Simulation summary

[GGA-PBEsol] La2CoCuSb4 (space group P-4m2), -1.5% biaxial strain in the (001) plane: mean density of states in a window of roughly ±0.2 eV centred on E_F = 0.717 states/eV per atom, spin polarization near the Fermi level = -31.10 %, E(ε) − E(0) = 3.804 meV/atom, direction-averaged in-plane stress σ_ip (positive for tension) = -1.598 GPa
[GGA-PBEsol] cubic germanium nitride (space group I-43d), ε_biax = -1.5% in the (111) plane: theoretical band gap = 2.1 eV